Computed values

- AlCl3 adsorbed on hydroxylated β-Ga2O3(010), with 5.8 terminal OH and 5.8 bridging OH per nm², coverage 0.73 per nm², intact: HSE06-D3//r2SCAN+rVV10 (remark: not checked against measurements; counts from the monomer, though the vapour can be largely dimers; at best metastable, as a reacted form is lower in r2SCAN+rVV10) adsorbate binding energy Eb (more negative = stronger binding) -2.63 eV
- CH₂C(O)CHCCHC* fragmentation step giving CCHCCHCO* + CH₂* on an Ir(111) slab: RPBE//rev-vdW-DF2 activation energy (Ea) relative to the adsorbed reactant state 1.06 eV